{"compound": "V_O–F complex near the Si(001)/HfO₂ interface", "system": "interface 1 (upper Si(001) against HfO₂) + 6.5 Å into a-HfO₂", "method": "DFT (r2SCAN)", "remark": "one site in one model; not checked against measurements", "binding energy (positive if bound) relative to interstitial F 6.0 Å into the amorphous HfO2 (Fermi level at the CBM of Si) [eV]": 2.10}